DFT results

bare monoclinic HfO2(-111), surface Hf atom (bonded to 6 O, and to Cl of the adsorbate; 1.3 Å below the adsorbate-free surface's top heavy atom; one of 4 alike) beside reacted PCl3 (split into Cl2P (on Hf and O) and Cl (on Hf)), coverage 0.76 per nm² / HSE06 ΔSCF on r2SCAN+rVV10 geometries (remark: its lab check passed, but had no case like this; its calibration, in a metal, may not carry over; other products may be lower; less sure for a transition metal in a compound) / EB(Hf 4f7/2) (adsorbate-free surface E_vac = 0, calibrated to one experimental line): 21.68 eV